Task: estimate the r2SCAN on HSE06 geometries result for the V_Ga–Si_As complex in ZB gallium monoarsenide (charge -1, spin 1/2, about Cs symmetry, nucleus: As with 4 Ga at 2.45 to 2.47 Å, 3.99 Å from the atom with the most spin, mean of 2 alike) (remark: this charge is never the stable one).
Answer: eQV_zz/h at the ⁷⁵As nucleus 15.8 MHz and net unpaired spin inside the atomic Voronoi polyhedron 0.044 electrons